Computed values

According to HSE06 hybrid DFT, a N–N defect pair (NO–NO) in theta-alumina (charge +1, spin 1/2, on the O site with 3 Al at a mean 1.79 Å and the O site with 3 Al at a mean 1.79 Å, about C2h symmetry, nucleus: O with 3 Al at 1.73 to 1.91 Å, 3.22 Å from the atom with the most spin, mean of 4 alike) (remark: this charge is never the stable one) has a smallest-magnitude principal value of the ¹⁷O hyperfine tensor of 0.31 MHz, a principal component of A(¹⁷O) with the second-largest magnitude of 0.36 MHz, a ¹⁷O HFC principal value A_ii (greatest in magnitude) of -1.52 MHz and a core correction A_1c to the ¹⁷O Fermi-contact hyperfine coupling of 0.35 MHz.
At the DD-PBE0 on HSE06 geometries level, Ir on Zn's site in wurtzite ZnO (space group P63mc) (charge +1, spin 1, about Cs symmetry, nucleus: O with 3 Zn at 1.96 to 2.04 Å and 1 Ir at 2.01 Å, 2.01 Å from the atom with the most spin, mean of 2 alike) (remark: the sign means little, as η is near 1) shows a quadrupolar coupling constant χ of oxygen-17 of -3.20 MHz.
According to r2SCAN with semicore states, a Zn atom (bonded to 4 O at 1.89 to 2.03 Å) in a-InGaZnO (In:Ga:Zn = 2:1:3) (melt-quench model no. 6, without defects) (remark: such values missed their lab check; a learned potential made the glass) has a ⁶⁷Zn quadrupolar coupling constant C_Q of 27.9 MHz.
According to HSE06 hybrid DFT, an O atom (bonded to 1 Si at 1.64 Å and 1 As at 1.83 Å with an angle of 110°; bonded to the added As; 0.9 Å into the amorphous Si3N4 from the interface) at a Si dangling bond (backed by two N and one O) with As in place of the Si (charge -1; spin moment 1 μB; 0.1 Å into the amorphous Si3N4 from the interface) in a stack of Si3N4 with an overlayer of SiO2 (remark: one small model of the interface) has a q_O (IAO, ground state) of -0.87 e.
According to r2SCAN+rVV10, the reaction GeCl2(g) → GeCl2* (addition to dangling bonds; the Ge atom bridges the two sites) at two bonded surface atoms (bare Ge and bare Ge) on otherwise H-covered Ge(110) (1.36 nm² cell) has a ZPE correction to the activation barrier, relative to the adsorbed state of 0.00 eV, a ZPE contribution to the saddle-point energy relative to the separated reactants of 0.02 eV and a change in the product's energy relative to the separated reactants on including ZPE of 0.05 eV.
At the r2SCAN+rVV10 level, the reaction O-H* + Si3H8 → O-SiH2(SiH3)* + SiH4 (first ligand exchange) on hydroxylated monoclinic HfO2(-111) surface bearing 2.3 terminal OH and 2.3 bridging OH per nm² (simulation box cross-sectional area: 1.31 nm2) (remark: not checked against measurements) shows a reactant adsorption energy (negative if bound) of -0.88 eV, an E(separated products) − E(separated reactants) of -1.39 eV, an energy of the adsorbed products relative to the separated reactants, prior to desorption of -1.86 eV and an energy change on desorption of the product molecule (adsorbed → gas) of 0.47 eV.
At the DD-r2SCAN level, Cl on C's site next to interstitial N in 4H-SiC (space group P63mc) (in its lowest form at each charge) (remark: not checked against measurements) shows a lowest principal elastic dipole moment at charge -1 and E_F = E_v (positive sign: defect expands the lattice) of 11.5 eV, an intermediate principal component of the defect elastic dipole in charge state -1, Fermi energy at the valence-band maximum, positive for a defect that expands the host of 14.7 eV and a largest principal elastic dipole component, q = -1, Fermi level referenced to and set at the VBM (positive sign for lattice dilation) of 51.2 eV.
According to r2SCAN molecular dynamics, the recoil ejection of MoH from the surface of initially bare Mo(110), then modified (added H: 3.6 per nm²) (kick along the outward normal to the group MoH as a whole with ligands that it shared with its neighbours, which has 10 Mo-Mo and 2 H-Mo bonds to the surface and whose Mo lies 1.07 Å below the highest atom, 0.84 nm² cell at 0 K, one trajectory after a recoil of 8.011 eV) has a ΔE_pot at 143.49 fs of 7.01 eV, a ΔE_pot at 189.5 fs of 7.22 eV and a ΔE_pot at 242.23 fs of 7.44 eV.
According to TASK on r2SCAN geometries, heavily arsenic-doped β-Ga2O3 (C2/m) with dopants occupying 8.33% of the gallium sites (3.2×10²¹ atoms/cm³) (periodic neutral impurity centers of C_1h symmetry, 6 O in the first coordination shell, pristine r2SCAN lattice vectors, non-SOC calculation) (remark: not checked against measurements) has a theoretical centre of gravity of the impurity band in the band gap above the top of the valence band of 2.00 eV, a theoretical bottom of the impurity band in the band gap, measured from the valence band maximum of 1.52 eV, a theoretical E_max(in-gap impurity band) − E_v of 2.19 eV, an occupancy of the in-gap impurity band of 100 %, a projection of the in-gap impurity band onto the As atom of 30 % and a weight on the first coordination shell of As of the impurity band (IB) within the bandgap of 59 %.
At the LAK with a full core hole on r2SCAN geometries level, an O atom (neighbours Zn at 1.93 Å (which has 4 O), Zn at 1.97 Å (4 O), In at 2.15 Å (5 O), In at 2.24 Å (6 O)) in amorphous In-Zn oxide (In:Zn = 1:3) (defect-free, quenched sample 6, 1 eV broadening, energy scale calibrated to ZnO's measured peak) (remark: not checked against measurements; a learned potential made the glass) shows a X-ray absorption cross section at the single peak of the oxygen K edge of 1.31 Mb.
At the HISS level, a Ge vacancy defect near the (001) Ge/Al2O3 interface (0.6 Å into the Ge from interface 1, the upper (001) face of Ge against Al2O3, at a site bonded to 2 Ge + 2 O) (remark: one site in one model; one charge is only metastable; the defect moves or rebonds away from this site; includes a wider rearrangement of the stack; its rebonding leaves an atom further out short of a bond; not converged with the cell's size; the same calculation in HSE06 missed its lab check) shows a (-2/-3) charge transition level above the Ge VBM of 1.04 eV.
According to r2SCAN on HSE06 geometries, a Si–vacancy defect pair (SiIn–VP) in ZB indium phosphide (charge +1, spin 1/2, about Cs symmetry, nucleus: P with 4 In at 2.55 to 2.57 Å, 6.27 Å from the atom with the most spin) has a ∫(ρ↑ − ρ↓) dV over the atom's Voronoi cell of 0.020 electrons.